First-principles data

Ge2 Ni3 Pt1 in P-6m2 was studied in WC (remark: doubtful: it includes the strain energy of another functional's geometry), where its formation energy from the elements equals -0.25 eV/atom. Within optPBE-vdW, Cu4 Eu1 P3 in P4/mmm is found to have a formation energy from the elements of -0.44 eV/atom. Al3 As2 In1 N2 in Cm was studied in HSE06 (remark: doubtful: it includes the strain energy of another functional's geometry), where its formation energy from the elements equals -0.47 eV/atom. F8 Ga2 Hf1 in C2/m was studied in r2SCAN, where its formation energy from the elements equals -3.23 eV/atom.